Calculated properties

CrNaCsF6 in No. 216; r2SCAN+U; calculated lowest direct bandgap 1.23 eV
InAgGeS4 in No. 82; TASK; calculated E_g,dir^TASK − E_g,fund^TASK 0.05 eV
K2Pb2Si2O9 in Cmcm; DD-r2SCANH with spin-orbit coupling; lowest direct band-to-band transition energy minus band gap in DD-r2SCANH 0.00 eV
InAl3Te6 in P1; r2SCAN meta-GGA; calculated electronic band gap 1.38 eV
Ni15Re2Gd2 in No. 166; r2SCAN meta-GGA; magnetization M 0.44 μ_B/atom
MnZnCs2F6 in No. 123; r2SCAN+U; D_calc 5.32 g/cm^3; decomposition energy (negative if stable) 23 meV per atom
CaOs2As2 in I4/mmm; r2SCAN+rVV10; formation energy -0.36 eV atom⁻¹
La2Os2Ir3B4 in Fmmm; GGA-PBE; D_calc 13.18 g/cm^3; E_coh 7.16 eV atom⁻¹; density of states at the Fermi level 0.50 per eV per atom
Sc2RbSbSe5 in No. 11; r2SCAN+rVV10; formation energy -1.45 eV atom⁻¹
Tl3GaF6 in R-3; GGA-PBE; magnetization M 0.00 μ_B/atom
TcOsInO6 in No. 113; r2SCAN meta-GGA; volume 11.6 Å³ per atom
MoNaRbO4 in No. 143; r2SCANh; calculated electronic band gap 5.88 eV
KScW2O8 in C2/c; r2SCAN, harmonic; lowest zone-center optical phonon frequency from r2SCAN (imaginary modes shown as negative) 56 cm-1; highest optical phonon frequency at the Gamma point calculated with r2SCAN without LO/TO splitting 943 cm-1; ω_min at cell-doubling q-points (r2SCAN, negative if imaginary) 25 cm-1; most negative vibrational frequency with the r2SCAN meta-GGA (0 if all frequencies are real) 0 cm-1; upper limit of the r2SCAN phonon spectrum 949 cm-1; mean phonon wavenumber at the r²SCAN level 379 cm-1
ScMn3FeIr5 in I41md; GGA-PBE; D_calc 14.44 g/cm^3; decomposition energy (negative if stable) 89 meV per atom; E_coh 6.07 eV atom⁻¹; density of states at the Fermi level 0.69 per eV per atom
U5N6S4 in No. 139; r2SCAN meta-GGA; D_calc 10.27 g/cm^3; decomposition energy (negative if stable) -3 meV per atom; E_coh 6.22 eV atom⁻¹; density of states at the Fermi level 0.62 per eV per atom
Ni12Ti3Zr in No. 166; r2SCAN meta-GGA; magnetization M 0.00 μ_B/atom